Simulation summary

* gaseous MnBr(CO)3⁻, doublet, anion of: bromotricarbonylmanganese: ωB97X-D3(BJ) Hirshfeld charge q(Mn) -0.05 e, Hirshfeld charge q(Br) -0.39 e, charge per CO ligand (Hirshfeld) -0.19 e, Hirshfeld spin density on Mn 0.89, Hirshfeld spin density on Br 0.06, lowest CO ligand spin population (Hirshfeld) -0.02
* HfO$_{2}$ (polar orthorhombic Pca2₁) doped with Sc on 18.8% of the cation sublattice and charge-balanced by vacancies on 4.69% of O sites, 0 GPa, one Hf$_{26}$Sc$_{6}$O$_{61}$ quasirandom supercell, spatially uniform +P to −P switching, tetragonal pathway: r2SCAN+rVV10 (remark: not checked against measurements; the polar phase is strongly distorted; a more distorted form of the stress-free polar phase is lower; the tetragonal structure is distorted; the reversed state isn't stable) energy barrier to the tetragonal phase 15.0 meV per formula unit
* 3C-SiC in F-43m, La on C's site: r2SCAN with HSE06 band edges (remark: this method missed its lab check) lowest stable charge state 0.00 e
* fluorine substituting for oxygen in amorphous indium gallium zinc oxide (In:Ga:Zn = 1:1:2), O site originally coordinated by Ga (1.90 Å), two Zn (2.08 and 2.25 Å) and In (2.09 Å): HISS (remark: a learned potential made the glass; not checked against measurements; one site in one model; the ion has left its site, so it's more like an interstitial near a neutral vacancy; includes a lasting rearrangement of the glass) charge-state transition level (1+/1−) under the CBM 0.03 eV